DFT results

crystal, space group, case, theory, result
In2SnMoO8, Cmmm, "(010) surface plane, 10.4 Å thin film", PBEsol, γ_surf 0.3 J m-2
CuPS, Pnma, "Se substitutional on P (Se_{P}), 1 of 8 replaced", LDA, DOS near EF (about ±0.4 eV) 0.178 states/eV per atom